formula, symmetry, system, theory, remark, result
orthorhombic Si2 Ti1, Cmcm, 0.2 at.% Si-rich, PBEsol + transition-state theory with r²SCAN vibrations, the same calculation in r2SCAN missed its lab check on diffusion in compounds; leaves out a mechanism that could be faster; a lower path may exist, Arrhenius activation energy of the a-axis net-transport diffusion coefficient (not the tracer one) of Ti at 300 °C 3.85 eV; log₁₀(Da / cm² s⁻¹) for net Ti transport at 100 °C (non-tracer) -52.5; log₁₀(Da / cm² s⁻¹) for net Ti transport at 300 °C (non-tracer) -34.4; log₁₀(Da / cm² s⁻¹) for net Ti transport at 400 °C (non-tracer) -29.4
hexagonal Si3 Ti5, P6_3/mcm, 0.2 at.% Ti-rich, RPBE + transition-state theory with r²SCAN vibrations, the same calculation in r2SCAN missed its lab check on diffusion in compounds; a lower path may exist, "Ea(Ti, ∥ c, 300 °C) for net transport, non-tracer 2.74 eV; log10 D_Ti (cm²/s) at 100 °C, ∥ c, net transport, not tracer -38.2; log10 D_Ti (cm²/s) at 300 °C, ∥ c, net transport, not tracer -25.3; log10 D_Ti (cm²/s) at 400 °C, ∥ c, net transport, not tracer -21.7"